DFT-r2SCAN predicts that Ti2Mn2Ir2AlGe [P-4m2] has an electronic density of states near the Fermi level (within about 0.2 eV) of 0.524 states/eV per atom, a near-EF spin polarization of -87.43 %, an elastic stiffness c44 of 124.8 GPa and a largest on-site spin moment of 0.673 Bohr magnetons.

DFT-r2SCAN predicts that Co4Cu3 [I4/mmm] has an electronic density of states near the Fermi level (within about 0.2 eV) of 0.610 states/eV per atom, a near-EF spin polarization of -56.59 % and a largest on-site spin moment of 1.785 Bohr magnetons.

PBEsol+SOC gives NpMn2 [Fd-3m] (remark: doubtful: the run may have ended in a false, metastable or unconverged electronic or spin state) an electronic density of states near the Fermi level (within about 0.2 eV) of 2.643 states/eV per atom, a largest on-site spin moment of 0.471 Bohr magnetons and a largest magnitude of the atomic orbital moment μL of 0.023 Bohr magnetons. Experimentally, NpMn2 (Laves phase, Fd-3m) has an ordered moment of 0.3 μB (polycrystal, for Np, 5 K, approximate, in applied field, neutron diffraction).

TM predicts that Nb4GaC2P [P-6m2] (P = 3 GPa) has an electronic density of states near the Fermi level (within about 0.2 eV) of 0.366 states/eV per atom.

rev-vdW-DF2 gives AuCu2Sn4 [C2/m] an electronic density of states near the Fermi level (within about 0.2 eV) of 0.376 states/eV per atom.

v2-sregTM predicts that Fe6PtPd [Fm-3m] has an electronic density of states near the Fermi level (within about 0.2 eV) of 1.016 states/eV per atom, a near-EF spin polarization of -72.29 % and a largest on-site spin moment of 2.693 Bohr magnetons.

rVV10 predicts that NbSn [Pm-3m] has an electronic density of states near the Fermi level (within about 0.2 eV) of 0.932 states/eV per atom, a mean Fermi velocity ⟨vF⟩ of 4.392 10⁵ m/s and a total-energy difference E − E_I4/mmm of 175.5 meV per atom.

PBEsol+D3(BJ) predicts that Sr3Cu2O5 [Immm] has an electronic density of states near the Fermi level (within about 0.2 eV) of 0.237 states/eV per atom.

LAK gives gamma-lanthanum metal an electronic density of states near the Fermi level (within about 0.2 eV) of 2.622 states/eV per atom and a mean Fermi velocity ⟨vF⟩ of 3.007 10⁵ m/s.

MS-PBEl gives Ta8W [I4/mmm] (applied [100]–[001] shear of +5.4%) an electronic density of states near the Fermi level (within about 0.2 eV) of 1.212 states/eV per atom.

WC predicts that tungsten diarsenide (WAs2) [Cmc21] has an electronic density of states near the Fermi level (within about 0.2 eV) of 0.214 states/eV per atom.

BEEF-vdW predicts that ZnAsP [C2] (in the HgAsP lattice) (remark: doubtful) has an electronic density of states near the Fermi level (within about 0.2 eV) of 0.314 states/eV per atom.

DFT-r2SCAN predicts that Pd6Cu2B [Fm-3m] (on the lattice of Pd6Ag2B) has an electronic density of states near the Fermi level (within about 0.2 eV) of 0.462 states/eV per atom.

DFT-r2SCAN gives CaCu2In [R-3m] an electronic density of states near the Fermi level (within about 0.2 eV) of 0.390 states/eV per atom, a mean Fermi velocity ⟨vF⟩ of 7.975 10⁵ m/s, a G_VRH of 27.00 GPa, a modulus of elasticity (Hill average) of 69.03 GPa, an elastic stiffness c11 of 139.2 GPa and an elastic stiffness c12 of 65.02 GPa.

DFT-r2SCAN predicts that K2TaBr6 [Fm-3m] ((001) plane strained biaxially by +1.5%) has an electronic density of states near the Fermi level (within about 0.2 eV) of 0.995 states/eV per atom, an energy relative to the unstrained structure of 0.794 meV per atom and an average in-plane normal stress (+ tensile, − compressive) of 0.259 GPa.

DFT-PBEsol predicts that Ti4SnSiC2 [P-6m2] has an electronic density of states near the Fermi level (within about 0.2 eV) of 0.400 states/eV per atom.

PBEsol+SOC gives WFe2Ni [P4/mmm] an electronic density of states near the Fermi level (within about 0.2 eV) of 0.869 states/eV per atom, a largest on-site spin moment of 1.002 Bohr magnetons and a largest magnitude of the atomic orbital moment μL of 0.036 Bohr magnetons.

DFT-r2SCAN gives Cu2IrAl3 [P4/mmm] an electronic density of states near the Fermi level (within about 0.2 eV) of 0.298 states/eV per atom.

v2-sregTM gives BaCuTe2 [P4/nmm] (+0.5% biaxial strain in the (001) plane) an electronic density of states near the Fermi level (within about 0.2 eV) of 0.243 states/eV per atom.

r²SCAN+D3(BJ) predicts that GeTiSe3 [R-3] (P = 4.5 GPa) has an electronic density of states near the Fermi level (within about 0.2 eV) of 0.453 states/eV per atom, a near-EF spin polarization of 62.53 % and a largest on-site spin moment of 0.301 Bohr magnetons.

r²SCAN+rVV10 gives Ge3C2 [I-4m2] an electronic density of states near the Fermi level (within about 0.2 eV) of 0.255 states/eV per atom.

LAK gives ScRuAl5 [P4/mmm] an electronic density of states near the Fermi level (within about 0.2 eV) of 0.344 states/eV per atom.

DFT-r2SCAN gives Pd8Al [I4/mmm] (P = 6 GPa) an electronic density of states near the Fermi level (within about 0.2 eV) of 0.998 states/eV per atom.

DFT-HSE06 gives MgFe2B2 [I4/mmm] (remark: not the ground state) an electronic density of states near the Fermi level (within about 0.2 eV) of 0.426 states/eV per atom, a near-EF spin polarization of -43.57 % and a largest on-site spin moment of 2.757 Bohr magnetons.

DFT-HSE06 gives Ni3Sb2 [Ibam] (+1% biaxial strain in the (001) plane) an electronic density of states near the Fermi level (within about 0.2 eV) of 0.328 states/eV per atom, an energy relative to the unstrained structure of 1.892 meV per atom and an average in-plane normal stress (+ tensile, − compressive) of 1.968 GPa.

PBEsol+SOC predicts that Eu2Pt [Fm-3m] has an electronic density of states near the Fermi level (within about 0.2 eV) of 3.298 states/eV per atom, a largest on-site spin moment of 6.532 Bohr magnetons and a largest magnitude of the atomic orbital moment μL of 0.389 Bohr magnetons.

HISS predicts that Y2Pt3PdGa2 [P3m1] has an electronic density of states near the Fermi level (within about 0.2 eV) of 0.391 states/eV per atom.

AM05 predicts that Co3AgAl4 [P4/mmm] (at 1.5 GPa) has an electronic density of states near the Fermi level (within about 0.2 eV) of 0.495 states/eV per atom.

optB88-vdW gives HfSSe [P63mc] (on the lattice of ReSSe) an electronic density of states near the Fermi level (within about 0.2 eV) of 0.813 states/eV per atom.

DFT-HSE06 gives Pt3Cu4 [R3m] ((0001) plane strained biaxially by +1%) an electronic density of states near the Fermi level (within about 0.2 eV) of 0.333 states/eV per atom.

DFT-PBEsol gives MgLa2CrO6 [R-3] an electronic density of states near the Fermi level (within about 0.2 eV) of 0.524 states/eV per atom, a near-EF spin polarization of 100 % and a largest on-site spin moment of 1.862 Bohr magnetons.

DFT-r2SCAN gives MoFe4Au [F-43m] (remark: doubtful) an electronic density of states near the Fermi level (within about 0.2 eV) of 0.734 states/eV per atom, a near-EF spin polarization of -24.05 % and a largest on-site spin moment of 2.541 Bohr magnetons.